{"compound": "ordered Ge0.25Si0.75O2", "space_group": "Cmmm", "system": "-3% biaxial strain in the (010) plane", "method": "DFT (r2SCAN)", "calculated direct band gap [eV]": 5.020}
{"compound": "VTiGe2Si2", "space_group": "F222", "system": "-1.6% uniaxial strain along [100]", "method": "DFT (PBE)", "DOS within ~0.2 eV of EF [states/eV per atom]": 0.365, "E(ε) − E(0) [meV per atom]": 3.237, "uniaxial stress (tension positive) [GPa]": -4.553}
{"compound": "CuInO", "space_group": "Aem2", "system": "-1% uniaxial strain along [100]", "method": "MACE-MPA-0 (machine-learned potential)", "volume [Å³/atom]": 17}
{"compound": "ordered Ge0.5Si0.5O2", "space_group": "Cmmm", "system": "+2.4% uniaxial strain along [100], other dimensions held", "method": "PBEsol+D3", "calculated VBM–CBM gap [eV]": 2.3}
{"compound": "Mo2Nb", "space_group": "I4/mmm", "method": "SevenNet-0 (machine-learned potential)", "volume [Å³/atom]": 17}
{"compound": "PbSnSTe", "space_group": "Pmm2", "method": "PET-OMAD-S (machine-learned potential)", "lowest zone-centre optic mode frequency (negative when imaginary) [cm-1]": -119.6}
{"compound": "titanium(IV) selenide", "system": "2D slab", "method": "DFT (PBE)", "mean distance to the closest neighbouring atom [Å]": 2.565, "height difference Δz between the highest and lowest atoms [Å]": 3.100, "lattice parameter a [Å]": 3.540, "⟨dNN⟩ (Ti site, 6-fold coordination) [Å]": 2.565}
{"compound": "MgSnGe2N4", "space_group": "Cm", "system": "-1.2% biaxial strain in the (001) plane", "method": "DFT (PBEsol)", "remark": "doubtful: the k-points may have missed a band edge, or a crossing of bands", "electron band mass [m_0]": 0.55}
{"compound": "InSc2N3", "space_group": "P-3m1", "method": "DFT (PBE)", "G_VRH [GPa]": 114.5, "isotropic Young's modulus in the Voigt–Reuss–Hill (VRH) scheme [GPa]": 285.0, "elastic stiffness c11 [GPa]": 372.9, "elastic stiffness c12 [GPa]": 103.3, "elastic stiffness c13 [GPa]": 89.52}
{"compound": "SnSiO4", "space_group": "Cmmm", "method": "GW (G0W0 from PBEsol)", "calculated VBM–CBM gap [eV]": 4.2}
{"compound": "AlLaBaO4", "space_group": "I4mm", "method": "DFT (PBE)", "calculated direct band gap [eV]": 2.901}
{"compound": "ZnFeCo2", "space_group": "P4/mmm", "method": "DFT (PBE)", "volume [Å³/atom]": 12}